* Tl2BaPtO4 [I-4m2]: r2SCAN+D3(BJ)-ATM density of states within about 0.2 eV of the Fermi level 1.134 states/eV per atom
* tetragonal Ni2 O7 Pb1 Sn2 [I4/mmm, No. 139]: HSE06 hybrid DFT (remark: not the ground state) formation energy -1.4 eV per atom